With r2SCAN, we obtain for H_i near SiO2/4H-SiC on the polar (0001) and (0001̄) faces (model 3) (4.9 Å into 4H-SiC from interface 1, Si face (0001) of 4H-SiC against SiO2, bonded to 1 C + 1 Si at charge +1 and to 3 Si at charge -1) (remark: one site in one model; shallow levels aren't counted) a thermodynamically stable charge state with EF at the 4H-SiC valence band maximum of 1 e and a lowest-formation-energy charge state at the 4H-SiC conduction band minimum of -1 e.
With HSE06, we obtain for an O vacancy–H complex in the interface region of Al2O3 on 4H-SiC(0001) (0.8 Å into the amorphous Al2O3 from interface 1, the Si face (0001) of 4H-SiC against Al2O3) (remark: one site in one model; shallow levels aren't counted; the passivant doesn't stay bonded at the defect; includes a wider rearrangement of the stack) a thermodynamically stable charge state with EF at the 4H-SiC valence band maximum of 3 e and a lowest-formation-energy charge state at the 4H-SiC conduction band minimum of -1 e.